DFT results

HSE06 gives the (010) surface of Sr3Ir2Ga4 (C2/m) (4.5 Å film) a mean density of states in a window of roughly ±0.2 eV centred on E_F of 0.385 states/eV per atom.
r²SCAN predicts that the (001) surface of Zr2Sn (I4/mmm) (14.3 Å film) has a mean density of states in a window of roughly ±0.2 eV centred on E_F of 1.505 states/eV per atom.
r²SCAN predicts that a film, in (110) orientation, of Fe5WSi4 (thickness: approx. 8 Å, indexing: ordered cell, substitution: Co for outermost Fe) has a mean density of states in a window of roughly ±0.2 eV centred on E_F of 0.527 states/eV per atom.
HSE03 predicts that the (110) surface of Si2C (I41/amd) (8.0 Å film) has a mean density of states in a window of roughly ±0.2 eV centred on E_F of 0.121 states/eV per atom.
r²SCAN predicts that the (1 0 0) surface of SrPdZnSn2 (P4/nmm, tetragonal) (6.8 Å slab) (remark: doubtful) has a mean density of states in a window of roughly ±0.2 eV centred on E_F of 0.598 states/eV per atom.
mBEEF predicts that the (1 0 0) surface of PtPd3 (I4/mmm, tetragonal) (5.8 Å slab) has a mean density of states in a window of roughly ±0.2 eV centred on E_F of 1.748 states/eV per atom.
rev-vdW-DF2 predicts that the (100) surface of Zr2AuGe2 (P4/mbm) (13.6 Å film) has a mean density of states in a window of roughly ±0.2 eV centred on E_F of 0.596 states/eV per atom.
vdW-DF-cx predicts that the (1 1 0) surface of ScNiSn (F-43m, cubic) (4.3 Å slab) has a mean density of states in a window of roughly ±0.2 eV centred on E_F of 1.144 states/eV per atom.